Simulation summary

transition-state theory with Eckart tunneling on ωB97M-V//ωB97X-D3(BJ) predicts that the gas-phase silylation Ti(N(CH3)2)3Cp + SiH4 → Ti(N(CH3)2)2(SiH3)Cp + HN(CH3)2 (remark: not checked against measurements) has a log10 of the per-collision reaction probability at 100 °C in the high-pressure limit of -22.0, a log10 of the per-collision reaction probability at 200 °C in the high-pressure limit of -18.3, a log10 of the per-collision reaction probability at 300 °C in the high-pressure limit of -15.8 and a log10 of the per-collision reaction probability at 400 °C in the high-pressure limit of -14.1. DFT-r2SCAN gives a free-standing 2.96 nm thick (110) film of Al (aluminum) (Fm3̄m, No. 225) (21 monolayers, 300 K, transport along [11̄0], projected onto atomic spheres) a fraction of the ballistic conductance carried by layer 7 from the top of 4.8 %, a fraction of the ballistic conductance carried by layer 8 from the top of 4.7 %, a fraction of the ballistic conductance carried by layer 9 from the top of 4.7 %, a fraction of the ballistic conductance carried by layer 10 from the top of 4.7 % and a fraction of the ballistic conductance carried by layer 11 from the top of 4.6 %. DFT-PBEsol predicts that Ag_2 on Ru(0001)-(2×2)-O (0.25 ML, hcp sites) (lowest-energy structure found, unreacted with the surface) (remark: the same calculation in r2SCAN+rVV10 missed its lab check) has an energy released per atom when isolated adatoms aggregate into the cluster (positive if exothermic) of 0.08 eV, an adatom detachment energy (one atom, final state an isolated adatom) of 0.16 eV, an E_f/atom, referenced to the bulk metal of 0.50 eV and a mean adsorption energy per atom relative to free atoms (positive = exothermic) of 2.59 eV. HSE06 on r²SCAN+rVV10 geometries predicts that a vacancy of oxygen at the 180-degree domain wall on (010) in polar orthorhombic (Pca21) HfO₂ (reversal of the tetragonal pattern with no offset of the polar layers, giving a local Pbca motif, +2 charge state, defect at (0.25, 0.25, 0.25) referred to the nonpolar parent lattice, oxygen site with 4-fold coordination, wall coverage of one defect per 53 Å²) (remark: not checked against measurements; uncorrected for its images' field, which can attract the wall) has a defect binding energy at the domain wall, where positive values favour binding of -0.002 eV and an abs(E_domain 1 − E_domain 2) of the defect of 0.001 eV. rev-vdW-DF2 on r²SCAN+rVV10 geometries predicts that the reaction Si-CH3 + HCl → Si-Cl + CH4 of one molecule with one Si-CH3 bond in hydrogenated amorphous silicon carbonitride (SiCN:H) with 39% H (modelled as Si36N22C28H54) (at one 1.87 Å bond picked for a low transition state, with the attacked Si bonded to 1 N and 3 C, and the leaving C to 3 H and 1 Si at angles of 111°, 111° and 112° to the bond) (remark: the same calculation in r2SCAN+rVV10 missed its lab check on reaction energies; the glass is a bond-switching model) has an E_products − E_reactants (free molecule and empty glass as reactants, byproduct removed to the gas phase) of -1.25 eV. DD-RSH-CAM predicts that the point defect Alᵢ in cubic boron nitride (remark: a lower state may be missing; the guest may have taken a host atom's site; this method missed its lab check on levels) has a photoluminescence linewidth at 300 K for recombination of a valence-band hole with the defect in charge state 0 of 0.86 eV. RPBE//rev-vdW-DF2 gives PH adsorbed on Al-terminated θ-CuAl2(001) (remark: the same calculation in rev-vdW-DF2 missed its lab check) a ΔE_form (ref. PH₃(g) and H₂(g)) of -0.92 eV. r²SCAN+rVV10 predicts that the reaction O-H* + Hf(NEtMe)4 → O-Hf(NEtMe)3* + HNEtMe (first ligand exchange) on hydroxylated β-Ga₂O₃(010) surface (5.8 terminal OH nm⁻², 5.8 bridging OH nm⁻²) (A = 1.37 nm² per surface cell) (remark: not checked against measurements) has an adsorption energy prior to reaction, negative for binding of -1.76 eV, a reaction energy ΔE, separated reactants → separated products of -1.55 eV, a reaction energy at the most stable site found, from separated reactants to separated products of -2.23 eV, a product-complex energy relative to the separated reactants (products adsorbed, not yet desorbed) of -2.47 eV and an energy required to desorb the gaseous product of 0.92 eV. r²SCAN+rVV10 gives a shorted capacitor of tetragonal (P4mm) PbTiO3 (001) between SrO-ended SrRuO3(001) electrodes (17 cation planes thick, ending in TiO2, cubic perovskite SrRuO3 strained to fit the film, abrupt single-domain model, with Zr in place of all the outermost cations at its top interface, polarized toward the top interface, planes counted from the interface that the polarization points away from) (remark: not checked against measurements) a cation–anion polar displacement along the film normal in cation plane 1 of 0.25 Å, a cation–anion polar displacement along the film normal in cation plane 2 of 0.27 Å, a cation–anion polar displacement along the film normal in cation plane 3 of 0.23 Å, a cation–anion polar displacement along the film normal in cation plane 4 of 0.28 Å, a cation–anion polar displacement along the film normal in cation plane 5 of 0.23 Å and a cation–anion polar displacement along the film normal in cation plane 6 of 0.28 Å. DFT-r2SCAN gives polar orthorhombic (Pca21) HfO2 with Al on 6.25% of the cation sites and Ta on 6.25% of the cation sites ((001) film at 0% biaxial strain, one quasi-random Hf28Al2Ta2O64 cell) (remark: not checked against measurements) an a of 5.256 Å, a cell parameter b of 4.991 Å and a c of 5.037 Å. DFT-HSE06 gives wurtzite AlN alloyed with B and La at 8.33% and 8.33% of the cation sites, respectively (fully relaxed Al₄₀B₄La₄N₄₈ supercell, one special quasi-random structure) (remark: this method missed its lab check) a computed VBM–CBM gap (counting any defect levels) of 3.77 eV. HSE06 ΔSCF on r²SCAN+rVV10 geometries predicts that an O atom (bonded to P, and to Si of the surface) of intact adsorbed BuPO3H2 on dehydrated a-SiO₂ (strained, exposed Si sites, 1.4 free OH nm⁻²) (surface concentration Γ = 0.69 nm⁻²) (remark: not checked against measurements; one small patch, and a learned potential made the glass; the surface is metastable, as it has a lower form; at best metastable, as a reacted form is lower) has a core-level O 1s binding-energy shift (relative to O bonded to P in gaseous BuPO3H2) of 2.38 eV.